Crystal  Space group  Method  Result
In2SiTe6  C2/c  HSE06+SOC  undoped conductivity over relaxation time (600 K) 9.8e-05 ×10¹⁸ per Ω m s; undoped conductivity over relaxation time (900 K) 0.0078 ×10¹⁸ per Ω m s
LaYCu2O2Te2  P4mm  HSE06+SOC  undoped conductivity over relaxation time (a, 900 K) 0.00010 ×10¹⁸ per Ω m s; undoped conductivity over relaxation time (c, 900 K) 6.5e-05 ×10¹⁸ per Ω m s